Calculated properties

When YbAu (Pnma) is calculated with r²SCAN, the hyperbolic bandwidth is 0.00 eV and the absorptive part ε_2 of the interband dielectric function averaged from 800 to 2500 nm is 48.
When ScCoNiP2 (I-4m2) is calculated with r²SCAN, the hyperbolic bandwidth is 0.00 eV and the absorptive part ε_2 of the interband dielectric function averaged from 800 to 2500 nm is 42.
When Sc4Rh2PdIn (R-3m) is calculated with r²SCAN, the hyperbolic bandwidth is 0.00 eV and the absorptive part ε_2 of the interband dielectric function averaged from 800 to 2500 nm is 28.
When Ca2Ir4AlSi3 (P-4m2) is calculated with r²SCAN, the hyperbolic bandwidth is 0.00 eV and the absorptive part ε_2 of the interband dielectric function averaged from 800 to 2500 nm is 37.
We ran r²SCAN on BaAg (Pnma) and found that its hyperbolic bandwidth is 0.00 eV and its absorptive part ε_2 of the interband dielectric function averaged from 800 to 2500 nm is 30.
We ran r²SCAN on Ti4AlC2Sb (P-6m2) and found that its hyperbolic bandwidth is 0.00 eV and its absorptive part ε_2 of the interband dielectric function averaged from 800 to 2500 nm is 38.
We ran r²SCAN on Ti3AsN2 (P63/mmc) and found that its hyperbolic bandwidth is 0.00 eV and its absorptive part ε_2 of the interband dielectric function averaged from 800 to 2500 nm is 53.
When Y2Cu7In3 (P2/m) is calculated with r²SCAN, the hyperbolic bandwidth is 0.00 eV and the absorptive part ε_2 of the interband dielectric function averaged from 800 to 2500 nm is 36.